Simulation summary

Task: estimate the r2SCAN result for an O atom (bonded to 3 In; 3.38 Å from the defect) at an O vacancy holding one H (charge +1; as H on metal; the missing O was bonded to 2 In and 1 Ga; nearest metals Ga at 1.8 Å, In at 2.3 Å, In at 2.4 Å, Ga at 3.3 Å and Zn at 3.4 Å) in amorphous InGaZnO₄ with a low mass density of 4.75 g cm⁻³ (remark: not checked against measurements; a learned potential made the glass; without the cell's charged background, about 0.2 eV higher per unit of positive charge; with the core hole its sign may differ).
Answer: O 1s XPS binding energy shift (initial-state approximation) referenced to the mean of all O sites in the defect-free film 0.75 eV and O 1s binding energy shift in the initial-state approximation, relative to the same atom without the defect 0.21 eV